DFT results

When Fe3Te4 (I-42m) is calculated with r2SCAN (remark: the magnetic order is undecided), the maximum local magnetic moment is 3.47 Bohr magnetons, the saturation magnetisation μ_0M_s is 0.22 T and the energy by which FM order is favored over the best competing order is -335 meV per magnetic atom.

When AlMn4Si3N8 (#1) is calculated with r2SCAN, the maximum local magnetic moment is 3.69 Bohr magnetons, the saturation magnetisation μ_0M_s is 0.00 T, the magnitude of the spin polarization at the Fermi level is 6 % and the energy by which FM order is favored over the best competing order is -206 meV per magnetic atom.

When MnRh2O4 (Fd-3m) is calculated with r²SCAN+U, the maximum local magnetic moment is 4.04 Bohr magnetons, the saturation magnetisation μ_0M_s is 0.00 T and the energy by which FM order is favored over the best competing order is -10 meV per magnetic atom.

When Co2PaSi2 (#139) is calculated with r2SCAN, the maximum local magnetic moment is 0.92 Bohr magnetons, the saturation magnetisation μ_0M_s is 0.19 T, the magnitude of the spin polarization at the Fermi level is 21 % and the energy by which FM order is favored over the best competing order is 27 meV per magnetic atom.

We ran r2SCAN on Mn4Rh3Te4 (I-42m) and found that its maximum local magnetic moment is 4.14 Bohr magnetons, its saturation magnetisation μ_0M_s is 0.89 T, its magnitude of the spin polarization at the Fermi level is 82 % and its energy by which FM order is favored over the best competing order is 52 meV per magnetic atom.

We ran r2SCAN on Mn4MgN5 (#87) and found that its maximum local magnetic moment is 3.17 Bohr magnetons, its saturation magnetisation μ_0M_s is 0.00 T, its magnitude of the spin polarization at the Fermi level is 0.00 % and its energy by which FM order is favored over the best competing order is -92 meV per magnetic atom.

We ran r2SCAN on Mn10B4AsP (#97) and found that its maximum local magnetic moment is 2.46 Bohr magnetons, its saturation magnetisation μ_0M_s is 1.53 T, its magnitude of the spin polarization at the Fermi level is 46 % and its energy by which FM order is favored over the best competing order is 26 meV per magnetic atom.

When Sc4Y3NaSi3Te (#129) is calculated with r2SCAN (remark: the magnetic order is undecided), the maximum local magnetic moment is 0.34 Bohr magnetons, the saturation magnetisation μ_0M_s is 0.13 T, the magnitude of the spin polarization at the Fermi level is 41 % and the energy by which FM order is favored over the best competing order is 0.0 meV per magnetic atom.

When Ti4Cu2O (Fd-3m) is calculated with r2SCAN (remark: the magnetic order is undecided), the maximum local magnetic moment is 0.38 Bohr magnetons, the saturation magnetisation μ_0M_s is 0.28 T, the magnitude of the spin polarization at the Fermi level is 23 % and the energy by which FM order is favored over the best competing order is 3 meV per magnetic atom.

We ran r2SCAN on Ni17Ca2 (#166) and found that its maximum local magnetic moment is 0.74 Bohr magnetons, its saturation magnetisation μ_0M_s is 0.51 T, its magnitude of the spin polarization at the Fermi level is 67 % and its energy by which FM order is favored over the best competing order is 51 meV per magnetic atom.

We ran r2SCAN on Mn4GeSe8 (F-43m) and found that its maximum local magnetic moment is 3.81 Bohr magnetons, its saturation magnetisation μ_0M_s is 0.60 T, its magnitude of the spin polarization at the Fermi level is 66 % and its energy by which FM order is favored over the best competing order is 35 meV per magnetic atom.

When NaCaPd6 (P4/mmm) is calculated with r2SCAN (remark: the magnetic order is undecided), the maximum local magnetic moment is 0.09 Bohr magnetons, the saturation magnetisation μ_0M_s is 0.03 T, the magnitude of the spin polarization at the Fermi level is 12 % and the energy by which FM order is favored over the best competing order is 0.0 meV per magnetic atom.